Simulation summary

Q: What does PET-OMat-S+D3(BJ) (machine-learned potential) give for SnC (P63/mmc)?
A: The ΔE_f is 1.31 eV per atom.

Q: What does PBE give for V2MnCoAs2 (R3m) (-4.5% biaxial strain in the (11-20) plane)?
A: The E(ε) − E(0) is 64.55 meV/atom and the mean in-plane stress (negative in compression) is -17.77 GPa.

Q: What does LDA give for MgNiZn (Imma, orthorhombic) (at 9 GPa)?
A: The volume per atom is 12.8 Å³/atom.

Task: estimate the PBEsol result for CsH2PO4 (P21/m) (-3% uniaxial strain along [001]).
Answer: E(ε) − E(0) 1.234 meV/atom and tension-positive uniaxial stress -0.966 GPa